Calculated properties

1. triclinic InBr2Cl (P1, No. 1): rVV10 lowest q = 0 optical phonon frequency ν_opt (minus sign if imaginary) 54.64 cm^-1
2. Hf2CoPdGe2 (P3m1): MACE-MPA-0 (machine-learned potential) lowest q = 0 optical phonon frequency ν_opt (minus sign if imaginary) 93.53 cm^-1